DFT-r2SCAN gives a substitutional nitrogen impurity (N_O) in low-density (5.53 g cm⁻³) amorphous InGaZnO$_{4}$ (charge 0, with N bonded to Zn at 1.88 Å, Ga at 1.91 Å, Zn at 1.95 Å) (remark: a learned potential made the glass) an AIM charge q(N) of that atom of -1.13 e.